Calculated properties

crystal	case	theory	distance between the Si and Cl atoms that become bonded in the reaction [Å]	Mayer bond index of the Si-Cl bond that the reaction creates
pre-reaction complex of the gas-phase silylation ReCl5 + Si2H6 → Re(SiH3)Cl4 + SiH3Cl	2S+1 = 3	ωB97X-V	3.57	0.00